V3Cr4(11-20) surface in #160, film 8.1 angstroms in thickness by r²SCAN+rVV10 -> mean density of states in a window of roughly ±0.2 eV centred on EF 0.923 states/eV per atom
SrRhGa3(100) surface in #107, film 10.8 angstroms in thickness by HSEsol -> mean density of states in a window of roughly ±0.2 eV centred on EF 0.411 states/eV per atom
MgAg2Cu, film, in (100) orientation,, ~10 Å slab cut parallel to the {110} planes of the tetragonal parent structure by DFT-LDA -> mean density of states in a window of roughly ±0.2 eV centred on EF 0.357 states/eV per atom
Nb5S2 in #139 by SCAN+rVV10 -> mean density of states in a window of roughly ±0.2 eV centred on EF 0.664 states/eV per atom
MnPt2Cu6 in #12 by DFT-LDA (remark: not the ground state) -> mean density of states in a window of roughly ±0.2 eV centred on EF 0.372 states/eV per atom, near-EF spin polarization -5.00 %, maximum local spin moment 3.453 μ_B
Sc3RhIn3Sn2(10-10) surface in #189, film 12.7 angstroms in thickness by GGA-PBEsol -> mean density of states in a window of roughly ±0.2 eV centred on EF 0.579 states/eV per atom
UPt(001) surface in #63, film 6.0 angstroms in thickness by DFT-LDA -> mean density of states in a window of roughly ±0.2 eV centred on EF 2.645 states/eV per atom, near-EF spin polarization 33.21 %, maximum local spin moment 1.186 μ_B
TiCu2Al in Fm-3m, (110) surface, 8.4 Å film by r²SCAN+D3(BJ) -> mean density of states in a window of roughly ±0.2 eV centred on EF 0.584 states/eV per atom
Sr3MgIn in Cmcm, (001) surface, 5.8 Å film by r2SCAN meta-GGA -> mean density of states in a window of roughly ±0.2 eV centred on EF 0.747 states/eV per atom
CaCu2Al in R3m, (11-20) surface, 4.2 Å film by GGA-PBEsol -> mean density of states in a window of roughly ±0.2 eV centred on EF 0.825 states/eV per atom
CaSn4Se6, film, in (100) orientation,, ~9 Å thick, indexed on the ordered crystal's axes, outermost Se replaced by S by GGA-PBEsol -> mean density of states in a window of roughly ±0.2 eV centred on EF 0.486 states/eV per atom
SrPd4Bi2(100) surface in #136, film 12.3 angstroms in thickness by HSE06 hybrid DFT (remark: doubtful) -> mean density of states in a window of roughly ±0.2 eV centred on EF 0.450 states/eV per atom
Nb3V5(010) surface in #65, film 11.1 angstroms in thickness by r2SCAN meta-GGA -> mean density of states in a window of roughly ±0.2 eV centred on EF 1.430 states/eV per atom
Pd7SnGe2 in I4/mmm, (100) surface, 8.0 Å film by r²SCAN+SOC -> mean density of states in a window of roughly ±0.2 eV centred on EF 0.430 states/eV per atom
Au5Ag6Sn(001) surface in #71, film 6.1 angstroms in thickness by HSE06 hybrid DFT (remark: doubtful) -> mean density of states in a window of roughly ±0.2 eV centred on EF 0.254 states/eV per atom
Cu2SnBi in P-3m1, (10-10) surface, 7.3 Å film by GGA-PBEsol -> mean density of states in a window of roughly ±0.2 eV centred on EF 0.330 states/eV per atom